Calculated properties

Compound, System, Method, Hirshfeld partial charge on magnesium [e], sum of Hirshfeld atomic charges over the OH ligand [e], "Stockholder charge on the N,N'-dimethylacetamidinato ligand [e]", Hirshfeld spin density on Mg, Spin population (Hirshfeld) of the hydroxido ligand, "Hirshfeld spin population on the N,N'-dimethylacetamidinato ligand"
gaseous Mg(OH)(Me-amd)⁺, "doublet, cation of: (N,N'-dimethylacetamidinato)(hydroxo)magnesium", ωB97X-D3(BJ), 0.75, -0.36, 0.61, 0.02, 0.00, 0.98